Simulation summary

P21/c ZrO2 with 6.25% of the cations replaced by Y and 3.12% by W, fully relaxed, single Zr29Y2WO64 SQS / r2SCAN+rVV10 / monoclinic angle: 99.0 degrees / volume per cation site: 35.19 Å³
monoclinic (P21/c) Hf0.75Zr0.25O2 with Ge on 6.25% of the cation sites, stress-free, one quasi-random Hf23Zr7Ge2O64 cell / r2SCAN+rVV10 / monoclinic angle: 98.8 degrees / volume per cation site: 34.31 Å³
Ho-doped m-ZrO2 (P21/c), 12.5 cat% Ho, with 3.12% compensating O vacancies, fully relaxed, single Zr28Ho4O62 SQS / r2SCAN+rVV10 / monoclinic angle: 98.9 degrees / volume per cation site: 35.69 Å³
Tb-doped m-Hf0.5Zr0.5O2 (P21/c), 6.25 cat% Tb, with 1.56% compensating O vacancies, fully relaxed, single Hf15Zr15Tb2O63 SQS / r2SCAN+rVV10 / monoclinic angle: 99.2 degrees / volume per cation site: 35.20 Å³